Q: What does r²SCAN+rVV10 give for 4H-SiC(000-1) terminated by one H per top-layer C atom, after adsorption of 6.1 HCl nm⁻² (surface unit cell of 0.98 nm²) (remark: a rebuilt layer, which a real surface needn't reach; on the hexagonally stacked one of this polytype's two terraces; this method missed its lab check on level shifts)?
A: The highest occupied energy level in the top half of the slab with respect to vacuum is -5.56 eV and the lowest empty level of the top half of the slab, measured from vacuum is -2.63 eV.

Q: What does HSE06//r²SCAN+rVV10 give for a rearranged form of fluorinated α-Al2O3(1-102), with terminal F and bridging F, after replacing 4.9 O per nm² by 2 F each (surface unit cell of 1.22 nm²) (remark: a rebuilt layer, which a real surface needn't reach)?
A: The highest occupied energy level in the top half of the slab with respect to vacuum is -10.15 eV and the lowest empty level of the top half of the slab, measured from vacuum is -2.81 eV.